Computed values

[DFT-r2SCAN] tetragonal Pd5BiSe in P4/mmm, tetragonal: formation energy per atom = -0.21 eV per atom
[DFT-r2SCAN] tetragonal ScTiAs in I4/mmm, tetragonal, non-spin-polarized: formation energy per atom = -1.10 eV per atom